## Nb₃Cu₂Sn₂ (P4/mmm, tetragonal)
r2SCAN results
magnetization M: 0.00 μ_B/atom

## La₈Ta₇SiO₃₁F (P1, triclinic)
r²SCANh results
magnetization M: 0.00 μ_B/atom

## NaBiTiO₄ (P2₁/c, monoclinic)
r²SCANh results
magnetization M: 0.00 μ_B/atom

## Zn₁₉Zr₁₉NbN₄₀ (Cm, monoclinic)
r2SCAN results
magnetization M: 0.00 μ_B/atom

## Mn7Ge2Si (I4/mmm)
r2SCAN results
magnetization M: 0.00 μ_B/atom

## CsTa₁₃GaTe₄ (Pmmm, orthorhombic)
r2SCAN results
magnetization M: 0.00 μ_B/atom

## Rb₃₂AcTi₇O₃₁F (P1, triclinic)
r2SCAN results
magnetization M: 0.00 μ_B/atom

## Sc₂WO₆ (Pbcn, orthorhombic)
r²SCAN+U results
magnetization M: 0.00 μ_B/atom

## Sr₄PtBO₃N (Imm2, orthorhombic)
r²SCAN+rVV10 results
magnetization M: 0.00 μ_B/atom

## Ti₂TaO₂N (Pm, monoclinic)
r2SCAN results
magnetization M: 0.00 μ_B/atom

## Zr36CoAl17C18 (Amm2)
r2SCAN results
remark: the magnetic order is undecided
magnetization M: 0.01 μ_B/atom

## Ti₂TaNbC₄ (P6₃mc, hexagonal)
r2SCAN results
magnetization M: 0.00 μ_B/atom

## NiCoTe₄ (P2/m, monoclinic)
r2SCAN results
magnetization M: 0.29 μ_B/atom

## Ba₃UO₆ (R-3, rhombohedral)
r²SCAN+rVV10 results
magnetization M: 0.00 μ_B/atom

## NaTi2W4Bi2 (I4/mmm)
r2SCAN results
magnetization M: 0.00 μ_B/atom

## SrCaSe₂ (R-3m, rhombohedral)
r²SCAN+rVV10 results
magnetization M: 0.00 μ_B/atom

## Fe₁₁Ti(PO₄)₈ (P-1, triclinic)
r²SCAN+U results
remark: the magnetic order is undecided
magnetization M: 0.04 μ_B/atom

## CdZn₂Sn₃N₆ (C2, monoclinic)
r²SCAN+rVV10 results
magnetization M: 0.00 μ_B/atom

## CaZrP2 (I41/amd)
r2SCAN results
magnetization M: 0.00 μ_B/atom

## Zr₄Pt₅Sn₄ (P-43m, cubic)
r2SCAN results
magnetization M: 0.00 μ_B/atom

## GaRe2O6 (P-31m)
r2SCAN results
magnetization M: 0.00 μ_B/atom

## FePtGa (P6₃/mmc, hexagonal)
r2SCAN results
magnetization M: 1.04 μ_B/atom

## Os2GaAl3 (Amm2)
r2SCAN results
magnetization M: 0.00 μ_B/atom

## Cu₂VI₅ (Pm, monoclinic)
r2SCAN results
remark: the magnetic order is undecided
magnetization M: 0.31 μ_B/atom